With GGA-PBEsol, we obtain for the (11-20) surface of Y2SiSe [R-3m] (10.1 Å film) an E_surf of 1.39 J m-2.
With WC, we obtain for the (100) surface plane of TaRh [Pmma] (slab thickness = 13.6 Å) (remark: doubtful: it includes the strain energy of another functional's geometry) an E_surf of 2.49 J m-2.
Calculations on the (100) surface plane of AgPbSeF [P4/nmm] (slab thickness = 4.1 Å) with GGA-PBEsol yield an E_surf of 0.40 J m-2.
With GAM, we obtain for the (101) surface plane of Au2In [I4/mcm] (slab thickness = 6.8 Å) (remark: doubtful: it includes the strain energy of another functional's geometry) an E_surf of 0.25 J m-2.
With SevenNet-l3i5 (machine-learned potential), we obtain for the (100) surface plane of RbLiZnO2 [I-4m2] (slab thickness = 5.2 Å) an E_surf of 0.67 J m-2.
With r2SCAN-L, we obtain for the (110) surface of NbNiAl2 [P4/mmm] (10.1 Å film) (remark: doubtful: it includes the strain energy of another functional's geometry) an E_surf of 1.78 J m-2.
Calculations on the (001) surface plane of CaMg4Au2 [P42/mnm] (slab thickness = 11.1 Å) with r2SCAN+SOC (remark: doubtful: it includes the strain energy of another functional's geometry) yield an E_surf of 0.94 J m-2.
Calculations on the (11-20) surface of RbRuF6 [R-3m] (7.8 Å film) with GGA-PBEsol yield an E_surf of 0.07 J m-2.
With r2SCAN+SOC, we obtain for the (110) surface plane of YScIn2N4 [P4mm] (slab thickness = 11.7 Å) (remark: doubtful: it includes the strain energy of another functional's geometry) an E_surf of 0.96 J m-2.
Calculations on the (110) surface plane of Mn2FeGa [Fm-3m] (slab thickness = 8.2 Å) with rVV10 (remark: doubtful: it includes the strain energy of another functional's geometry) yield an E_surf of 2.13 J m-2.
With r²SCAN, we obtain for the (100) surface plane of LaNbPO [P4/nmm] (slab thickness = 8.0 Å) an E_surf of 1.48 J m-2.
With EAM (force field), we obtain for the (10-11) surface plane of Co2PdNi2 [R-3m] (slab thickness = 8.8 Å) an E_surf of 1.87 J m-2.